{"formula": "Al₃Cd₄GaY₄", "sg": "Imm2, no. 44", "xc": "DFT-PBEsol", "ΔEf [eV per atom]": -0.44}
{"formula": "ordered In₀.₄Al₀.₆Sb", "sg": "I4̄m2, no. 119", "xc": "PET-MAD-S 1.6 (machine-learned potential)", "ΔEf [eV per atom]": -0.24}
{"formula": "CuAgIn4As2Te4", "sg": "C222", "xc": "PBEsol+D3", "remark": "doubtful: it includes the strain energy of another functional's geometry", "ΔEf [eV per atom]": -0.19}
{"formula": "AgCu₂Pt", "sg": "P4/mmm, no. 123", "xc": "r2SCAN+SOC", "remark": "doubtful: it includes the strain energy of another functional's geometry", "ΔEf [eV per atom]": -0.05}
{"formula": "CdIn₈", "sg": "I4/mmm, no. 139", "xc": "DFT (LDA)", "remark": "doubtful: it includes the strain energy of another functional's geometry", "ΔEf [eV per atom]": 0.02}
{"formula": "Zr8C3N2", "sg": "C2/m", "xc": "DFT-HSE06", "remark": "doubtful: it includes the strain energy of another functional's geometry", "ΔEf [eV per atom]": -1.15}
{"formula": "CoHf₃", "sg": "Cmcm, no. 63", "xc": "DFT-PBEsol", "ΔEf [eV per atom]": -0.23}
{"formula": "Al₅CoCu₃Ni", "sg": "P4mm, no. 99", "xc": "PET-OMat-S (machine-learned potential)", "ΔEf [eV per atom]": -0.38}
{"formula": "Bi₂NiRuTi₂", "sg": "I4̄2d, no. 122", "xc": "DFT-HSE06", "ΔEf [eV per atom]": -0.44}
{"formula": "Al₂CuPd₆", "sg": "Fmmm, no. 69", "xc": "PET-MAD-S 1.6 (machine-learned potential)", "ΔEf [eV per atom]": -0.61}
{"formula": "SrCaPd2CuGe3", "sg": "P1", "xc": "DFT-r2SCAN", "ΔEf [eV per atom]": -0.63}
{"formula": "Ni₂Pd₁₃", "sg": "P1̄, no. 2", "xc": "MACE-MPA-0 (machine-learned potential)", "ΔEf [eV per atom]": 0.02}
{"formula": "InScZr", "sg": "P6₃/mmc, no. 194", "xc": "PET-OMat-S (machine-learned potential)", "ΔEf [eV per atom]": -0.31}
{"formula": "SeTi₂", "sg": "C2/m, no. 12", "xc": "DFT-PBEsol", "ΔEf [eV per atom]": -0.85}
{"formula": "Y8C3N", "sg": "R-3m", "xc": "DFT-HSE06", "ΔEf [eV per atom]": -0.62}
{"formula": "CoNiSi", "sg": "Pnma, no. 62", "xc": "MACE-MPA-0 (machine-learned potential)", "ΔEf [eV per atom]": -0.49}
{"formula": "AgCa₄Pd₃Zn₂", "sg": "C2, no. 5", "xc": "DFT-r2SCAN", "ΔEf [eV per atom]": -0.60}
{"formula": "CrMoPt₆", "sg": "P6̄m2, no. 187", "xc": "DFT-HSE06", "remark": "doubtful", "ΔEf [eV per atom]": -0.30}
{"formula": "actinium oxychloride", "sg": "P4/nmm, no. 129", "xc": "optPBE-vdW", "remark": "doubtful: it includes the strain energy of another functional's geometry", "ΔEf [eV per atom]": -3.45}
{"formula": "AuNi₃Sn₃", "sg": "Cm, no. 8", "xc": "DFT-PBEsol", "ΔEf [eV per atom]": -0.21}
{"formula": "Co₃FeSn₄", "sg": "Im3̄m, no. 229", "xc": "DFT-r2SCAN", "remark": "doubtful: it includes the strain energy of another functional's geometry", "ΔEf [eV per atom]": 0.32}
{"formula": "chromium gallium carbide", "sg": "R3m, no. 160", "xc": "DFT-PBEsol", "ΔEf [eV per atom]": -0.20}
{"formula": "Sn4Se3S2", "sg": "Cm", "xc": "DFT-HSE06", "remark": "doubtful: it includes the strain energy of another functional's geometry", "ΔEf [eV per atom]": -0.32}
{"formula": "InZnZr₄", "sg": "C2/m, no. 12", "xc": "MACE-MPA-0 (machine-learned potential)", "ΔEf [eV per atom]": -0.19}